{"formula": "4H-SiC", "sg": "P63mc", "case": "Sc on Si's site next to interstitial H, 4H polytype, charge 0, on the Si site with 4 C at 1.88 to 1.89 Å, atom: Sc with 4 C at 2.10 to 2.16 Å, part of the defect", "xc": "HSE06 ΔSCF on r2SCAN geometries", "remark": "such values missed their lab check, which had only other elements", "Sc 2p core-level binding energy shift relative to substitutional Sc on the Si site in charge state -1 [eV]": 1.09}
{"formula": "w-AlN", "case": "defect pair of Al-site Sc and Al-site Ca, charge -1, atom: Sc with 5 N at 2.00 to 2.89 Å, part of the defect", "xc": "HSE06 ΔSCF on r2SCAN geometries", "remark": "such values missed their lab check, which had only other elements", "Sc 2p core-level binding energy shift relative to substitutional Sc on the Al site in charge state 0 [eV]": -0.76}
{"formula": "ordered Hf0.5Zr0.5O2", "sg": "No. 7", "case": "defect pair of a H interstitial and Hf-site Sc, polar orthorhombic phase, Hf and Zr in alternate (001) planes, charge -2, atom: Sc with 7 O at 2.13 to 2.41 Å, part of the defect", "xc": "PBEsol ΔSCF on r2SCAN geometries", "remark": "such values missed their lab check, which had only other elements", "Sc 2p core-level binding energy shift relative to substitutional Sc on the Hf site in charge state -1 [eV]": 0.03}